Simulation summary

| Crystal | Space group | Functional | v_t (polycrystal) [km s⁻¹] | θ_D from elastic constants [K] |
|---|---|---|---|---|
| MgK2ZnH4F2 | I4/mmm | DFT (PBEsol) | 2.436 | 351.4 |
| BaSr3CaO5 | Cm | DFT (PBEsol) | 3.256 | 419.2 |
| GeSi5C6 | C222 | DFT (PBEsol) | 6.958 | 1038 |
| Al3BP3As | Pmm2 | DFT (PBEsol) | 4.288 | 536.8 |
| Au3NbSe2Te2 | Cmm2 | DFT (PBEsol) | 1.517 | 165.1 |
| YGaO3 | R3c | PET-OMAD-S (machine-learned potential) | 3.202 | 475.4 |
| Bi2ScAlO6 | R3 | PET-OMAD-S (machine-learned potential) | 2.671 | 385.2 |
| TiAlC2 | P-6m2 | DFT (PBEsol) | 4.124 | 609.9 |